Simulation summary

compound & space group & case & lab value & theory & remark & result \\
\hline
SnSi3 & #156 & on the lattice of GeSi3 & - & AM05 & - & calculated VBM–CBM gap 0.00 eV \\
Mn6O & #162 & - & - & PBEsol & - & calculated density 8.351 g/cc; mean nearest-neighbour (NN) spacing 1.923 Å; cell length a 4.498 Å; unit-cell edge length c 3.922 Å; first-shell ⟨d⟩ at the Mn site 1.923 Å \\
zirconium titanate & #65 & - & ZrTiO4 (orthorhombic, Pbcn): density = 5.06 g/cm³ & PBE & - & cell length a 6.704 Å; length of lattice vector b 6.776 Å; unit-cell edge length c 3.130 Å; calculated density 4.744 g/cc; mean nearest-neighbour (NN) spacing 2.005 Å; shortest O nearest-neighbour distance 1.976 Å \\
TaTi2IrO8 & #47 & - & - & LDA & - & density of states N(E) averaged over approximately E_F ± 0.4 eV 0.326 states/eV per atom \\
lead monoxide & - & sheet, +0.5% uniaxial strain along a shortest lattice vector & - & rev-vdW-DF2 & - & E_vac − E_VBM 4.73 eV \\
PtAgSnSb & Pmn21 & - & - & PBE & - & V/N 21.7 Å3/atom \\
PbCdI4 & #166 & - & - & HSE06 & - & calculated lowest direct bandgap 3.015 eV \\
ScCo3Al9 & #155 & - & - & PBE & - & largest local spin magnetic moment μ_spin 0.000 μ_B \\
WAlN2 & #156 & - & - & MACE-MPA-0 (machine-learned potential) & - & bulk modulus 229 GPa \\
HS & #92 & - & - & r2SCAN+rVV10 & - & enthalpy of formation -0.14 eV atom⁻¹ \\
In2Ga2N3As & #6 & - & - & PET-OMAD-S (machine-learned potential) & - & enthalpy of formation -0.15 eV atom⁻¹ \\
TiSeTe & #187 & - & - & PW91 & - & density of states N(E) averaged over approximately E_F ± 0.2 eV 0.592 states/eV per atom \\
A15 trichromium silicide & - & - & - & LDA & without LO-TO splitting & highest optical phonon frequency at Γ 436 cm⁻¹ \\
L12 scandium trialuminide & - & - & - & PBEsol & - & V/N 16.9 Å3/atom \\
B6N5P & R3 & -3.6% biaxial strain in the (0001) plane & - & revPBE & - & electron band mass 0.41 m_0 \\
SLAO & #107 & - & - & RPBE & - & V/N 13.3 Å3/atom \\